First-principles data

At the r2SCAN ΔSCF on r2SCAN+rVV10 geometries level, a surface Ru atom (bonded to 6 Al and 4 Ru, and to Br of the adsorbate; 0.1 Å above the adsorbate-free surface's top heavy atom; one of 4 alike) beside intact adsorbed TiBr4 on bare RuAl(110) surface (coverage 1.00 per nm²) (remark: its lab check passed, but had no case like this; partly dissociated, with a bond stretched by over 18%; at best metastable, as a reacted form is lower) shows a core-level Ru 3d5/2 binding-energy shift (relative to the substrate's own line) of -0.04 eV, an initial-state part of the Ru 3d5/2 shift (relative to the substrate's own line) of 0.09 eV and a final-state (screening) part of the Ru 3d5/2 shift (relative to the substrate's own line) of -0.13 eV.